DFT results

Q: What does r2SCAN on HSE06 geometries give for interstitial Ir (Ir$_{\mathrm{i}}$) in alpha-alumina (charge 0, spin 1/2, about C1 symmetry, nucleus: O with 4 Al at 1.90 to 2.00 Å and 1 Ir at 2.48 Å, 2.48 Å from the atom with the most spin) (remark: this charge is never the stable one)?
A: The atomic spin population (Voronoi partitioning) is 0.059 electrons.

Task: estimate the PBEsol on HSE06 geometries result for Sc on Hf's site next to W on Hf's site in monoclinic HfO2 (P21/c) (charge +2, spin 1/2, about C1 symmetry, nucleus: Hf with 7 O at 2.03 to 2.20 Å, 2.14 Å from the atom with the most spin).
Answer: atomic spin population (Voronoi partitioning) -0.011 electrons

Q: What does DD-PBE0 on HSE06 geometries give for a Mo–F defect pair (Mo$_{\mathrm{In}}$–F$_{\mathrm{i}}$) in bixbyite indium oxide (charge 0, spin 1, on the In site with 6 O at a mean 2.19 Å, about C1 symmetry, nucleus: Mo with 6 O at 1.96 to 2.17 Å and 1 F at 2.07 Å, part of the defect and with the most spin)?
A: The atomic spin population (Voronoi partitioning) is 1.647 electrons.

Q: What does PBEsol on HSE06 geometries give for an O–Si defect pair (O$_{\mathrm{N}}$–Si$_{\mathrm{N}}$) in β-silicon nitride (charge -1, spin 1/2, on the N site with 3 Si at a mean 1.74 Å and the N site with 3 Si at a mean 1.74 Å, about C1 symmetry, nucleus: Si with 1 O at 1.66 Å, 2 N at 1.73 to 1.75 Å and 1 Si at 2.17 Å, 3.22 Å from the atom with the most spin)?
A: The atomic spin population (Voronoi partitioning) is 0.021 electrons.